First-principles data

tetragonal MoTi$_4$(100) (space group I4/m), film thickness 10.7 Å by r2SCAN+rVV10 -> density of states N(E) averaged over approximately E$_F$ ± 0.2 eV 1.484 states/eV per atom
cubic CuGd(110) (space group Pm-3m), film thickness 9.7 Å by r²SCAN -> surface formation energy 1.0 J/m2
gahnite (zinc aluminate) by HSE -> theoretical largest gap near E$_F$ 5.979 eV, theoretical highest occupied to lowest unoccupied eigenvalue gap 5.979 eV
Ba3Ag2 (space group R-3), Li substituting for Ag, 1 in 12 by PET-OMAD-S (machine-learned potential) -> substitution energy 0.5 eV
14H polytype of lead diiodide, freestanding sheet, 3 layers thick by r2SCAN+rVV10+SOC -> E$_{vac}$ − E$_{VBM}$ 6.2 eV
monoclinic Zn$_3$Hg$_2$Se$_3$Te$_2$ (space group Cm) by Stillinger-Weber (force field) -> average volume per atom 27 Å³ per atom
tetragonal SnPd$_7$Ge$_2$ (space group I4/mmm) by GGA-PBEsol -> wavenumber of the lowest-lying optical phonon at the Brillouin zone centre (negative if imaginary) 73.63 cm-1
triclinic Zn$_3$P$_2$O$_8$ (space group P-1) by SCAN+rVV10 -> m$_e$* 0.42 m₀
monoclinic Y$_5$LaAs$_6$ (space group C2/m), neutral $\mathrm{As_{i}}$, 36-atom host supercell, chemical potentials taken from the elemental phases by GGA-PBEsol -> E$_{form}$ 2.9 eV
ZrS$_2$Br$_2$, neutral $\mathrm{V_{S}}$ (site 2 of 2) in a sheet, supercell of 30 atoms by HISS (remark: doubtful) -> electron affinity 4.2 eV
Ca3Ni4In4 (space group I-43m), (001) surface, 11.5 Å film by r²SCAN -> density of states N(E) averaged over approximately E$_F$ ± 0.2 eV 0.617 states/eV per atom
monoclinic TiZr$_2$S$_4$Se$_2$ (space group Cm), freestanding sheet, 2 layers thick by r2SCAN+D3(BJ) (remark: doubtful) -> m$_e$* 0.55 m₀
orthorhombic Nb$_5$Si$_3$ (pentaniobium trisilicide) (space group Fmmm), $\mathrm{Ta_{Nb}}$ (11-fold site), 1 in every 20 substituted by r2SCAN+SOC (remark: doubtful: it includes the strain energy of another functional's geometry) -> substitution energy 0.1 eV
Mo$_2$NbSSe$_5$, neutral $\mathrm{Nb_{Mo}}$ (next to 6 Se) in a sheet, supercell of 27 atoms by r²SCAN (remark: doubtful) -> work function 5.6 eV
monoclinic Sn$_4$Ca$_3$SrO$_{12}$ (space group Pm), neutral $\mathrm{V_{O}}$ (site 3 of 8), 40-atom host supercell, chemical potentials taken from the elemental phases by HSE -> E$_{form}$ 4.6 eV
Rb2PoCl6 (space group I4/m), (101) surface, 6.0 Å film by HSE -> electron affinity 3.0 eV